First-principles data

cesium lead fluoride (CsPb₂F₅) (space group #140) was studied in DFT-HSE06, where its calculated energy band gap equals 5.29 eV.